Calculated properties

orthorhombic ThPd (space group Pnma, orthorhombic), Au replacing Pd, on 1 of 16 sublattice sites; PET-OMat-S (machine-learned potential); substitution energy: 0.2 eV
monoclinic LaYO<sub>3</sub>(010) slab (space group P2<sub>1</sub>/m, monoclinic), t<sub>film</sub> = 5.7 Å; PBE; surface energy: 1.1 J/m2
GaAl3N4 (space group P3m1), (11-20) surface, 6.3 Å film; PET-OMat-S (machine-learned potential); surface energy: 2.1 J/m2
CsCl-type ScAl, Zr replacing Sc, on 1 of 16 sublattice sites; PBEsol; density of states within about 0.4 eV of the Fermi level: 0.515 states/eV per atom
Ti3AlN4 (space group P-43m), neutral Ti-on-Al antisite, 32-atom cell, from the pure elements; PBEsol; formation energy: -1.6 eV
trigonal Hf<sub>4</sub>S<sub>2</sub>Se<sub>3</sub>Te<sub>3</sub> (space group P3m1, trigonal); r2SCAN+D3(BJ); lattice constant a: 3.792 Å; lattice constant c: 25.45 Å
trigonal Hf<sub>3</sub>S<sub>5</sub>Se (space group P3m1, trigonal), P replacing S (site 1 of 5), on 1 of 20 sublattice sites; PBE; theoretical gap between filled and empty levels: 0.000 eV
HfPtS2Se2 (space group Pm), sheet, 1 layer; PBE0@PBE; theoretical band gap: 1.9 eV
RuAl2B6 (space group R-3m); PBE; density of states within about 0.4 eV of the Fermi level: 0.407 states/eV per atom
trigonal Pd<sub>2</sub>Si (space group P31m, trigonal); PBE; density of states within about 0.4 eV of the Fermi level: 0.211 states/eV per atom
hexagonal MoC(10-10) slab (space group P6<sub>3</sub>/mmc, hexagonal), t<sub>film</sub> = 5.0 Å; PBE (remark: doubtful: it includes the strain energy of another functional's geometry); surface energy: 2.3 J/m2
monoclinic Li<sub>3</sub>Ga<sub>2</sub>AlS<sub>6</sub> (space group C2/m, monoclinic); SevenNet-0 (machine-learned potential); volume: 17 Å³/atom
Fe2Co3Ni3 (space group P4mm), Pt substituting for Co (next to 4 Co, 4 Fe and 4 Ni), 16.7% Pt; PBE; density of states within about 0.4 eV of the Fermi level: 0.833 states/eV per atom; spin polarisation near the Fermi level: -48.11 %; net spin moment of the cell: 22.73 μB; largest spin moment on one atom: 2.777 μB
orthorhombic K<sub>3</sub>Ca<sub>2</sub>SbO<sub>6</sub> (space group Fddd, orthorhombic), neutral Sb on the Ca site, 24-atom simulation cell, with respect to the elemental phases; PET-OMat-S (machine-learned potential); formation energy: 5.2 eV
B2 TiZn (space group Pm-3m), (110) surface, 11.0 Å film; PBE (remark: doubtful: it includes the strain energy of another functional's geometry); surface energy: 1.9 J/m2
tetragonal LiSbO<sub>2</sub> (space group P4mm, tetragonal), sheet, 3-layer-thick film; rVV10; hole mass (harmonic mean over directions): 0.726 m_e